Relaxed structures from a DFT study of Si on Ga's site at the Sb core of the 30° Shockley partial in GaSb (F-43m)

They can include metastable forms and reference structures, such as a clean host or a free molecule. Learned potentials proposed many of the starting structures, and made any amorphous part.

The defect in the dipole's cell (Ga287Sb288Si, net moment 1 μB), relaxed in r2SCAN:
576
Lattice="23.1983 -21.2788 1.0439 21.9976 21.2788 -0.9209 0 0 17.3492" pbc="T T T"
Sb 13.519 10.179 -0.389
Ga 31.077 11.062 -0.308
Sb 18.607 6.638 -0.198
Sb 26.131 6.624 -0.163
Ga 21.118 7.513 -0.163
Ga 28.626 7.503 -0.22
Sb 21.092 10.169 -0.175
Sb 28.593 10.157 -0.222
Ga 16.045 11.054 -0.248
Ga 23.599 11.051 -0.168
Sb 16.073 13.718 -0.218
Ga 26.105 14.597 -0.156
Sb 23.709 3.085 -0.079
Ga 18.67 3.984 -0.128
Ga 26.203 3.971 -0.106
Sb 23.603 13.709 -0.129
Ga 18.596 14.596 -0.141
Sb 18.663 17.254 -0.051
Sb 26.155 17.253 -0.087
Ga 23.83 0.432 0.049
Ga 21.186 18.155 -0.021
Sb 13.956 -0.445 0.108
Ga 16.421 0.446 0.053
Ga 14.014 -3.098 0.267
Ga 29.065 -3.097 0.264
Sb 31.694 -7.504 0.433
Sb 34.229 -3.878 0.434
Ga 11.59 -6.792 0.483
Ga 34.212 -6.564 0.535
Sb 11.576 -4.155 0.475
Sb 9.076 -7.583 0.657
Ga 6.643 -3.087 0.813
Ga 36.775 -3.037 0.931
Sb 6.717 -0.425 1
Ga 4.258 0.468 1.056
Sb 44.592 -0.457 1.189
Ga 42.118 0.448 1.251
Sb 4.575 3.116 1.311
Sb 36.935 -0.391 1.41
Ga 7.136 3.967 1.378
Sb 7.187 6.635 1.478
Ga 37.318 4.055 1.625
Sb 37.356 6.694 1.661
Ga 9.722 7.494 1.687
Sb 12.355 3.038 1.839
Sb 34.833 3.22 1.827
Ga 32.363 7.564 1.8
Sb 32.343 10.203 1.831
Ga 12.258 11.096 1.752
Ga 14.86 3.973 1.948
Sb 14.812 6.634 1.862
Sb 29.889 6.635 1.938
Sb 17.314 10.177 1.935
Ga 29.948 3.979 2.005
Sb 22.374 6.624 2.015
Ga 17.33 7.517 1.955
Ga 24.876 7.503 2.007
Sb 24.843 10.157 1.997
Ga 27.341 11.036 1.956
Ga 19.83 11.054 1.991
Sb 19.846 13.713 2.031
Sb 27.331 13.687 1.995
Sb 32.521 -0.437 2.131
Sb 19.94 3.092 2.064
Sb 27.464 3.087 2.065
Ga 22.443 3.97 2.076
Ga 22.356 14.599 2.05
Sb 22.416 17.256 2.137
Ga 24.926 18.16 2.114
Sb 10.29 -0.633 2.159
Sb 25.132 -0.454 2.208
Ga 20.089 0.442 2.232
Ga 27.624 0.434 2.166
Sb 17.598 -0.445 2.274
Ga 12.68 0.421 2.268
Sb 20.264 -18.166 2.385
Ga 22.768 -17.266 2.353
Sb 22.835 -14.61 2.432
Ga 25.346 -13.725 2.443
Ga 22.831 -6.64 2.438
Sb 22.768 -3.986 2.366
Ga 17.729 -3.096 2.379
Ga 25.271 -3.106 2.372
Ga 17.85 -13.707 2.496
Sb 17.854 -11.057 2.52
Sb 25.371 -11.067 2.473
Ga 20.353 -10.175 2.472
Ga 27.887 -10.188 2.52
Sb 20.329 -7.521 2.453
Sb 27.879 -7.529 2.492
Ga 15.309 -6.649 2.525
Sb 15.237 -3.995 2.456
Sb 30.353 -3.98 2.476
Ga 32.863 -3.054 2.53
Ga 12.844 -10.202 2.65
Ga 30.394 -6.64 2.574
Sb 32.945 -11.103 2.683
Sb 12.824 -7.553 2.678
Sb 35.479 -7.502 2.74
Ga 10.308 -3.2 2.656
Ga 34.81 0.706 2.661
Ga 7.821 -6.712 2.846
Sb 7.84 -4.073 2.921
Ga 38.012 -6.654 2.983
Sb 38.068 -3.992 3.073
Ga 40.617 -3.126 3.171
Sb 3.054 -0.451 3.224
Ga 8.111 0.451 3.168
Ga 0.579 0.455 3.288
Sb 40.888 -0.471 3.405
Ga 38.422 0.394 3.506
Sb 8.418 3.084 3.563
Sb 38.54 3.085 3.735
Ga 36.11 7.569 3.843
Ga 10.989 3.887 3.924
Sb 10.995 6.577 3.894
Ga 33.627 4.171 3.987
Sb 33.591 6.778 3.981
Ga 13.515 7.502 4.003
Sb 13.519 10.181 3.951
Ga 31.093 11.05 4.026
Sb 18.599 6.63 4.14
Ga 28.635 7.514 4.113
Sb 28.598 10.165 4.113
Ga 16.042 11.062 4.091
Sb 16.063 13.729 4.124
Sb 16.152 3.088 4.158
Sb 31.21 3.091 4.158
Ga 18.664 3.974 4.213
Ga 26.204 3.968 4.229
Sb 26.141 6.623 4.172
Ga 21.111 7.508 4.176
Sb 21.087 10.165 4.162
Ga 23.594 11.048 4.17
Sb 23.602 13.705 4.208
Ga 18.588 14.598 4.203
Ga 26.103 14.594 4.181
Ga 31.278 0.409 4.31
Sb 23.713 3.086 4.254
Sb 18.646 17.256 4.299
Sb 26.149 17.252 4.262
Ga 21.167 18.155 4.321
Sb 28.808 -0.456 4.389
Sb 21.39 -0.449 4.387
Ga 16.3 0.443 4.425
Ga 23.877 0.434 4.368
Sb 24.002 -18.16 4.515
Ga 26.525 -17.261 4.529
Sb 19.002 -3.989 4.546
Ga 21.498 -3.101 4.52
Sb 13.804 -0.472 4.525
Ga 19.022 -17.271 4.573
Sb 19.085 -14.614 4.644
Sb 26.598 -14.605 4.615
Ga 21.585 -13.723 4.608
Sb 21.601 -11.066 4.638
Ga 24.107 -10.183 4.637
Sb 24.089 -7.527 4.616
Ga 26.6 -6.651 4.645
Ga 19.073 -6.64 4.62
Sb 26.542 -3.996 4.564
Ga 14.003 -3.119 4.641
Ga 29.05 -3.101 4.607
Ga 29.125 -13.732 4.679
Sb 29.16 -11.066 4.702
Ga 16.603 -10.176 4.696
Sb 16.578 -7.526 4.68
Sb 14.115 -11.073 4.788
Ga 31.685 -10.181 4.824
Sb 31.7 -7.503 4.768
Sb 34.248 -3.88 4.768
Ga 11.552 -6.661 4.855
Ga 34.221 -6.566 4.869
Sb 11.527 -4.001 4.862
Sb 9.076 -7.581 4.987
Ga 6.652 -3.137 5.131
Ga 36.819 -3.08 5.247
Ga 34.898 0.7 5.174
Sb 6.83 -0.473 5.3
Ga 4.357 0.461 5.379
Sb 44.512 -0.455 5.56
Ga 42.033 0.449 5.638
Sb 4.586 3.117 5.645
Sb 37.181 -0.462 5.692
Ga 7.129 3.996 5.714
Sb 7.187 6.655 5.816
Ga 37.344 4.063 5.917
Sb 37.364 6.701 5.988
Ga 9.723 7.502 6.022
Sb 34.875 3.198 6.075
Ga 12.258 11.101 6.09
Sb 12.318 3.028 6.182
Sb 14.799 6.619 6.203
Ga 32.355 7.571 6.185
Sb 32.342 10.207 6.189
Ga 14.845 3.952 6.289
Ga 29.939 3.981 6.304
Sb 22.378 6.625 6.35
Sb 29.881 6.636 6.277
Ga 17.321 7.507 6.292
Ga 24.879 7.501 6.339
Sb 17.309 10.168 6.269
Sb 24.842 10.154 6.333
Ga 19.827 11.046 6.328
Ga 27.34 11.03 6.294
Sb 27.326 13.68 6.335
Sb 32.747 -0.379 6.412
Sb 19.95 3.092 6.398
Sb 27.457 3.086 6.405
Ga 22.45 3.971 6.412
Sb 19.845 13.704 6.365
Ga 22.354 14.594 6.385
Ga 24.909 18.159 6.448
Ga 20.131 0.444 6.534
Ga 27.576 0.432 6.547
Sb 22.407 17.251 6.47
Sb 17.654 -0.454 6.553
Sb 25.099 -0.459 6.571
Sb 20.248 -18.164 6.728
Ga 22.756 -17.264 6.695
Sb 22.759 -3.989 6.705
Ga 17.757 -3.106 6.714
Ga 25.263 -3.11 6.711
Ga 12.559 0.418 6.731
Sb 22.829 -14.607 6.771
Ga 17.857 -13.703 6.826
Ga 25.34 -13.717 6.783
Sb 25.371 -11.059 6.81
Ga 20.353 -10.174 6.811
Sb 20.326 -7.522 6.793
Sb 27.888 -7.518 6.828
Ga 22.827 -6.642 6.777
Sb 15.277 -4.013 6.792
Sb 30.377 -3.958 6.807
Sb 17.855 -11.054 6.856
Ga 27.89 -10.18 6.858
Ga 15.323 -6.664 6.857
Ga 30.408 -6.624 6.907
Ga 32.892 -3.015 6.851
Sb 32.945 -11.097 7.021
Ga 12.852 -10.228 6.966
Sb 12.844 -7.59 6.963
Sb 35.475 -7.499 7.082
Ga 10.305 -3.257 7.139
Ga 7.818 -6.727 7.177
Ga 38.005 -6.648 7.335
Sb 7.818 -4.089 7.272
Sb 38.05 -3.985 7.441
Ga 40.594 -3.114 7.523
Sb 3.07 -0.451 7.515
Ga 7.922 0.482 7.54
Ga 0.604 0.46 7.587
Sb 10.281 -0.664 7.742
Sb 40.765 -0.45 7.8
Ga 38.279 0.485 7.944
Sb 8.389 3.094 7.9
Sb 38.51 3.145 8.085
Sb 10.985 6.583 8.233
Ga 36.112 7.559 8.182
Ga 10.976 3.897 8.269
Ga 33.642 4.004 8.298
Sb 33.627 6.661 8.306
Ga 13.511 7.503 8.341
Sb 13.518 10.181 8.287
Ga 16.045 11.054 8.427
Ga 31.076 11.06 8.364
Sb 16.172 3.089 8.49
Sb 31.175 3.118 8.484
Ga 18.675 3.984 8.545
Sb 18.607 6.638 8.476
Sb 26.131 6.622 8.511
Ga 21.118 7.512 8.512
Ga 28.626 7.5 8.454
Sb 21.088 10.167 8.5
Sb 28.593 10.152 8.45
Ga 23.594 11.046 8.507
Sb 16.072 13.719 8.458
Sb 23.594 13.703 8.547
Ga 18.595 14.596 8.535
Ga 26.093 14.588 8.515
Ga 31.404 0.475 8.555
Sb 23.711 3.083 8.595
Ga 26.203 3.969 8.568
Sb 26.12 17.244 8.598
Sb 18.661 17.254 8.627
Sb 21.354 -0.452 8.737
Sb 28.912 -0.448 8.688
Ga 23.839 0.431 8.721
Ga 16.464 0.451 8.72
Ga 21.182 18.154 8.66
Sb 24.004 -18.158 8.847
Sb 14.019 -0.481 8.789
Ga 19.018 -17.266 8.918
Ga 26.525 -17.258 8.86
Sb 26.598 -14.602 8.948
Ga 21.582 -13.722 8.949
Sb 19.001 -3.991 8.897
Sb 26.552 -3.988 8.898
Ga 21.496 -3.104 8.864
Ga 29.064 -3.098 8.937
Sb 19.079 -14.608 8.985
Ga 29.124 -13.727 9.02
Sb 21.603 -11.064 8.975
Sb 29.158 -11.062 9.042
Ga 16.597 -10.188 9.037
Ga 24.11 -10.18 8.976
Sb 16.572 -7.537 9.024
Sb 24.096 -7.523 8.952
Ga 19.066 -6.644 8.962
Ga 26.608 -6.645 8.98
Ga 14.038 -3.142 8.969
Sb 14.101 -11.072 9.132
Sb 31.694 -7.501 9.108
Sb 34.23 -3.876 9.108
Ga 31.683 -10.178 9.162
Ga 11.609 -6.825 9.175
Ga 34.212 -6.562 9.21
Sb 11.629 -4.212 9.191
Sb 9.081 -7.587 9.318
Ga 6.605 -3.126 9.453
Ga 36.777 -3.035 9.606
Sb 6.646 -0.451 9.647
Ga 4.209 0.484 9.738
Sb 44.576 -0.458 9.874
Ga 42.106 0.449 9.932
Sb 4.565 3.125 9.988
Sb 36.936 -0.39 10.084
Ga 7.121 3.992 10.062
Sb 7.18 6.653 10.16
Ga 37.318 4.054 10.299
Sb 37.356 6.693 10.335
Ga 9.718 7.503 10.365
Ga 12.258 11.099 10.428
Sb 12.364 3.053 10.499
Sb 34.833 3.219 10.502
Sb 14.815 6.638 10.536
Ga 32.363 7.558 10.474
Sb 32.344 10.197 10.502
Ga 14.873 3.978 10.619
Sb 29.888 6.632 10.613
Ga 17.333 7.519 10.63
Sb 17.315 10.178 10.61
Ga 27.343 11.034 10.627
Sb 10.37 -0.661 10.684
Sb 19.946 3.092 10.737
Sb 27.464 3.086 10.74
Ga 29.948 3.976 10.68
Sb 22.377 6.625 10.689
Ga 24.878 7.503 10.681
Sb 24.844 10.157 10.671
Ga 19.831 11.055 10.667
Sb 19.844 13.713 10.707
Sb 27.333 13.686 10.663
Ga 22.355 14.598 10.727
Sb 32.52 -0.436 10.807
Ga 27.624 0.433 10.842
Ga 22.447 3.972 10.75
Sb 22.413 17.254 10.821
Ga 24.921 18.156 10.801
Sb 17.634 -0.451 10.937
Sb 25.133 -0.455 10.885
Ga 12.746 0.444 10.896
Ga 20.115 0.444 10.902
Ga 22.763 -17.263 11.031
Sb 22.771 -3.987 11.041
Ga 25.274 -3.107 11.047
Sb 20.26 -18.164 11.061
Sb 22.832 -14.608 11.108
Ga 25.343 -13.722 11.122
Sb 25.369 -11.065 11.15
Ga 20.354 -10.176 11.148
Sb 20.331 -7.523 11.128
Ga 22.832 -6.641 11.113
Sb 15.266 -4.015 11.149
Ga 17.751 -3.104 11.066
Ga 17.85 -13.709 11.171
Sb 17.856 -11.059 11.195
Ga 27.885 -10.187 11.2
Sb 27.877 -7.527 11.169
Ga 15.323 -6.666 11.203
Sb 30.352 -3.979 11.151
Ga 32.863 -3.054 11.204
Ga 12.853 -10.23 11.333
Ga 30.393 -6.639 11.25
Ga 10.32 -3.245 11.288
Ga 34.81 0.706 11.337
Sb 32.943 -11.095 11.359
Sb 12.845 -7.588 11.358
Sb 35.479 -7.5 11.415
Ga 7.827 -6.72 11.501
Sb 7.839 -4.077 11.562
Ga 38.012 -6.653 11.659
Sb 38.067 -3.991 11.749
Ga 8.117 0.457 11.696
Ga 40.615 -3.126 11.849
Sb 3.039 -0.455 11.906
Ga 0.567 0.458 11.97
Sb 40.884 -0.471 12.086
Ga 38.419 0.394 12.186
Sb 8.436 3.073 12.214
Sb 38.539 3.085 12.412
Ga 36.113 7.558 12.523
Ga 11.004 3.89 12.595
Sb 10.997 6.579 12.564
Sb 13.52 10.182 12.625
Ga 33.627 4.169 12.662
Sb 33.591 6.777 12.657
Ga 13.518 7.503 12.678
Ga 31.095 11.039 12.697
Sb 16.159 3.092 12.83
Sb 31.21 3.09 12.833
Sb 18.604 6.633 12.815
Sb 26.142 6.623 12.846
Ga 28.635 7.513 12.788
Sb 21.092 10.168 12.837
Sb 28.598 10.164 12.786
Ga 16.043 11.063 12.766
Ga 23.599 11.051 12.844
Sb 16.063 13.729 12.8
Ga 26.113 14.596 12.85
Sb 23.714 3.087 12.93
Ga 18.671 3.978 12.886
Ga 26.205 3.968 12.904
Ga 21.115 7.511 12.851
Sb 23.609 13.709 12.882
Ga 18.588 14.598 12.88
Sb 26.177 17.255 12.94
Ga 23.879 0.436 13.046
Ga 31.277 0.408 12.986
Sb 18.645 17.256 12.977
Ga 21.165 18.154 13.002
Sb 13.854 -0.473 13.14
Sb 28.807 -0.456 13.066
Sb 21.393 -0.448 13.068
Ga 16.341 0.448 13.073
Sb 23.999 -18.159 13.192
Ga 19.021 -17.271 13.25
Ga 26.523 -17.26 13.211
Sb 19.019 -3.99 13.231
Sb 26.543 -3.995 13.241
Ga 21.51 -3.1 13.199
Sb 19.084 -14.613 13.321
Sb 26.596 -14.604 13.294
Ga 21.584 -13.723 13.286
Sb 21.6 -11.066 13.315
Ga 24.107 -10.182 13.315
Sb 24.089 -7.527 13.293
Ga 19.079 -6.643 13.299
Ga 26.6 -6.65 13.322
Ga 14.021 -3.115 13.32
Ga 29.05 -3.101 13.283
Ga 29.124 -13.732 13.367
Sb 29.159 -11.066 13.382
Ga 16.608 -10.182 13.375
Sb 16.586 -7.533 13.361
Sb 31.699 -7.503 13.444
Sb 34.247 -3.88 13.443
Sb 14.121 -11.086 13.472
Ga 31.684 -10.18 13.502
Ga 11.558 -6.704 13.525
Ga 34.22 -6.566 13.544
Sb 11.523 -4.025 13.53
Sb 9.076 -7.591 13.648
Ga 6.685 -3.123 13.772
Ga 34.896 0.7 13.85
Ga 36.816 -3.08 13.923
Sb 6.899 -0.466 13.9
Ga 4.402 0.455 14.022
Sb 44.512 -0.457 14.242
Ga 42.033 0.449 14.318
Sb 4.599 3.111 14.316
Sb 37.178 -0.462 14.369
Ga 7.152 3.96 14.393
Sb 7.197 6.63 14.49
Ga 37.344 4.06 14.595
Sb 37.365 6.698 14.669
Ga 9.727 7.494 14.699
Sb 12.326 3.02 14.843
Sb 34.875 3.198 14.751
Ga 12.258 11.098 14.765
Sb 14.803 6.619 14.877
Ga 32.355 7.571 14.86
Sb 17.312 10.17 14.943
Sb 32.341 10.208 14.865
Ga 14.848 3.951 14.964
Ga 29.939 3.982 14.98
Sb 22.381 6.629 15.025
Sb 29.881 6.638 14.953
Ga 17.323 7.509 14.967
Ga 24.883 7.508 15.014
Sb 24.85 10.163 15.008
Ga 19.83 11.048 15.002
Ga 27.351 11.042 14.968
Sb 19.85 13.707 15.039
Sb 27.341 13.699 15.008
Sb 32.746 -0.379 15.087
Sb 19.95 3.095 15.075
Sb 27.457 3.087 15.081
Ga 22.45 3.974 15.088
Ga 22.361 14.597 15.059
Sb 22.421 17.254 15.143
Ga 24.928 18.163 15.12
Sb 25.096 -0.457 15.25
Sb 17.64 -0.447 15.236
Ga 20.122 0.446 15.212
Ga 27.574 0.433 15.224
Ga 12.57 0.393 15.293
Sb 20.248 -18.164 15.404
Ga 22.757 -17.264 15.373
Sb 22.829 -14.608 15.448
Sb 22.764 -3.988 15.385
Ga 17.761 -3.098 15.386
Ga 25.266 -3.108 15.389
Ga 17.857 -13.705 15.504
Ga 25.34 -13.717 15.461
Sb 17.857 -11.055 15.536
Sb 25.371 -11.06 15.487
Ga 20.354 -10.174 15.489
Ga 27.889 -10.18 15.537
Sb 20.328 -7.521 15.473
Sb 27.888 -7.518 15.504
Ga 15.326 -6.662 15.532
Ga 22.829 -6.641 15.455
Sb 15.28 -4.008 15.472
Sb 30.376 -3.958 15.482
Ga 32.891 -3.015 15.527
Ga 12.853 -10.232 15.643
Sb 12.847 -7.59 15.644
Ga 30.408 -6.624 15.583
Sb 32.946 -11.103 15.696
Sb 35.474 -7.501 15.757
Ga 7.848 -6.734 15.848
Si 10.311 -3.231 15.754
Sb 7.859 -4.071 15.937
Ga 38.004 -6.649 16.01
Sb 38.047 -3.986 16.116
Ga 40.591 -3.115 16.198
Sb 3.114 -0.449 16.174
Ga 7.988 0.415 16.177
Sb 10.366 -0.72 16.322
Ga 0.636 0.457 16.253
Sb 40.764 -0.451 16.477
Ga 38.278 0.484 16.62
Sb 8.421 3.043 16.572
Sb 38.511 3.143 16.762
Ga 10.993 3.879 16.945
Sb 10.992 6.57 16.906
Ga 36.111 7.562 16.859
Ga 33.642 4.006 16.973
Sb 33.627 6.664 16.982
Ga 13.512 7.5 17.016
Ga 31.404 0.476 17.23
Sb 16.166 3.088 17.169
Sb 31.176 3.119 17.159
Sb 21.341 -0.449 17.417
Sb 28.912 -0.447 17.363
Sb 24.014 -18.16 17.519
Ga 26.537 -17.265 17.535
Ga 21.494 -3.1 17.539
Ga 19.019 -17.267 17.594
Sb 26.604 -14.608 17.621
Ga 21.582 -13.722 17.625
Sb 24.097 -7.523 17.628
Ga 19.063 -6.639 17.637
Sb 18.998 -3.985 17.571
Sb 26.554 -3.987 17.575
Sb 19.08 -14.609 17.661
Ga 29.132 -13.739 17.691
Sb 21.604 -11.065 17.652
Sb 29.161 -11.071 17.714
Ga 16.596 -10.184 17.712
Ga 24.11 -10.18 17.652
Sb 16.568 -7.531 17.703
Ga 26.608 -6.644 17.656
Sb 14.1 -11.068 17.811
Ga 31.684 -10.183 17.836
